{"compound": "GaN covered by Sc2O3", "method": "dielectric-dependent PBE0", "remark": "a learned potential made the glass", "calculated E_g of the dielectric [eV]": 5.78}
{"compound": "4H-SiC covered by BeZrO3", "method": "dielectric-dependent PBE0", "remark": "a learned potential made the glass", "calculated E_g of the dielectric [eV]": 6.05}
{"compound": "amorphous Ba2Ta2O7 on GaN", "method": "dielectric-dependent PBE0", "remark": "a learned potential made the glass", "calculated E_g of the dielectric [eV]": 6.22}
{"compound": "4H-SiC covered by CaHfO3", "method": "dielectric-dependent PBE0", "remark": "a learned potential made the glass", "calculated E_g of the dielectric [eV]": 5.95}
{"compound": "amorphous Al0.9La0.1O0.91N0.39 on GaN", "method": "dielectric-dependent PBE0", "remark": "a learned potential made the glass", "calculated E_g of the dielectric [eV]": 5.17}
{"compound": "GaN covered by Ta0.7B0.3O2.2", "method": "dielectric-dependent PBE0", "remark": "a learned potential made the glass", "calculated E_g of the dielectric [eV]": 6.00}
{"compound": "amorphous Al1O0.33N0.78 on GaN", "method": "dielectric-dependent PBE0", "remark": "a learned potential made the glass", "calculated E_g of the dielectric [eV]": 4.36}
{"compound": "GaN covered by Si0.6Al0.4O1.8", "method": "dielectric-dependent PBE0", "remark": "a learned potential made the glass", "calculated E_g of the dielectric [eV]": 8.71}
{"compound": "4H-SiC covered by Ta0.7Si0.3O2.35", "method": "dielectric-dependent PBE0", "remark": "a learned potential made the glass", "calculated E_g of the dielectric [eV]": 6.19}
{"compound": "GaN covered by La0.6Si0.4O1.46N0.16", "method": "dielectric-dependent PBE0", "remark": "a learned potential made the glass", "calculated E_g of the dielectric [eV]": 5.36}
{"compound": "4H-SiC covered by Al0.6Hf0.4O1.03N0.44", "method": "dielectric-dependent PBE0", "remark": "a learned potential made the glass", "calculated E_g of the dielectric [eV]": 5.03}
{"compound": "amorphous Er2Si2O7 on 4H-SiC", "method": "dielectric-dependent PBE0", "remark": "a learned potential made the glass; 4f levels left out", "calculated E_g of the dielectric [eV]": 7.30}
{"compound": "GaN covered by Al0.8Si0.2O1.6", "method": "dielectric-dependent PBE0", "remark": "a learned potential made the glass", "calculated E_g of the dielectric [eV]": 7.53}
{"compound": "4H-SiC covered by Ga0.7Hf0.3O1.65", "method": "dielectric-dependent PBE0", "remark": "a learned potential made the glass", "calculated E_g of the dielectric [eV]": 5.28}
{"compound": "GaN covered by Mg0.6Nb0.4O1.16N0.29", "method": "dielectric-dependent PBE0", "remark": "a learned potential made the glass", "calculated E_g of the dielectric [eV]": 4.53}
{"compound": "GaN covered by Al0.7Ca0.3O1.35", "method": "dielectric-dependent PBE0", "remark": "a learned potential made the glass", "calculated E_g of the dielectric [eV]": 6.87}
{"compound": "4H-SiC covered by Ti0.6La0.4O1.54N0.17", "method": "dielectric-dependent PBE0", "remark": "a learned potential made the glass", "calculated E_g of the dielectric [eV]": 4.45}
{"compound": "4H-SiC covered by Sc0.6Hf0.4O1.46N0.16", "method": "dielectric-dependent PBE0", "remark": "a learned potential made the glass", "calculated E_g of the dielectric [eV]": 5.12}
{"compound": "GaN covered by Al0.6Zn0.4O1.3", "method": "dielectric-dependent PBE0", "remark": "a learned potential made the glass", "calculated E_g of the dielectric [eV]": 5.66}
{"compound": "GaN covered by Al0.7Dy0.3O1.5", "method": "dielectric-dependent PBE0", "remark": "a learned potential made the glass; 4f levels left out", "calculated E_g of the dielectric [eV]": 6.57}
{"compound": "GaN covered by Hf0.9Er0.1O1.95", "method": "dielectric-dependent PBE0", "remark": "a learned potential made the glass; 4f levels left out", "calculated E_g of the dielectric [eV]": 6.08}
{"compound": "amorphous Si0.6Zr0.4O2 on GaN", "method": "dielectric-dependent PBE0", "remark": "a learned potential made the glass", "calculated E_g of the dielectric [eV]": 7.75}
{"compound": "4H-SiC covered by Ti0.8Nb0.2O2.1", "method": "dielectric-dependent PBE0", "remark": "a learned potential made the glass", "calculated E_g of the dielectric [eV]": 4.67}
{"compound": "GaN covered by Tm0.9Ti0.1O1.55", "method": "dielectric-dependent PBE0", "remark": "a learned potential made the glass; 4f levels left out", "calculated E_g of the dielectric [eV]": 5.66}
{"compound": "GaN covered by Zr0.8La0.2O1.9", "method": "dielectric-dependent PBE0", "remark": "a learned potential made the glass", "calculated E_g of the dielectric [eV]": 5.71}
{"compound": "amorphous Sc0.6Al0.4O1.5 on 4H-SiC", "method": "dielectric-dependent PBE0", "remark": "a learned potential made the glass", "calculated E_g of the dielectric [eV]": 6.45}
{"compound": "GaN covered by Si0.8Lu0.2O1.9", "method": "dielectric-dependent PBE0", "remark": "a learned potential made the glass", "calculated E_g of the dielectric [eV]": 8.37}
{"compound": "amorphous Si0.6Zn0.4O1.6 on GaN", "method": "dielectric-dependent PBE0", "remark": "a learned potential made the glass", "calculated E_g of the dielectric [eV]": 7.02}
{"compound": "amorphous Al0.5Ta0.5O1.45N0.36 on 4H-SiC", "method": "dielectric-dependent PBE0", "remark": "a learned potential made the glass", "calculated E_g of the dielectric [eV]": 4.77}
{"compound": "4H-SiC covered by Hf2Sc2O7", "method": "dielectric-dependent PBE0", "remark": "a learned potential made the glass", "calculated E_g of the dielectric [eV]": 6.08}
{"compound": "amorphous B2Si2O7 on 4H-SiC", "method": "dielectric-dependent PBE0", "remark": "a learned potential made the glass", "calculated E_g of the dielectric [eV]": 10.4}
{"compound": "4H-SiC covered by ScTaO4", "method": "dielectric-dependent PBE0", "remark": "a learned potential made the glass", "calculated E_g of the dielectric [eV]": 5.74}